First-principles data

PBEsol gives the band of the antisymmetric C-H stretch of CH3 bonded to N (the higher in wavenumber of 2 such; 2 modes per cell) at the reacting site after the step O-H* + SiMe2(NMe2)2 → O-SiMe2(NMe2)* + HNMe2 on α-cristobalite SiO2(101) surface with 4.9 single silanol groups per nm² (supercell cross-section 1.6 nm²) (remark: not checked against measurements; the product may have lower forms; rough, from few k-points) an IR intensity per cell summed over both in-plane directions of 27 km/mol. RPBE//rev-vdW-DF2 predicts that SiH2OC(CH3)(CHC(CH3)(O))(ads) → SiHOC(CH3)(CHC(CH3)(O))(ads) + H(ads) on Co(0001) (remark: not checked against measurements) has a reaction energy relative to isolated adsorbed species, without coadsorbate interactions of -0.18 eV.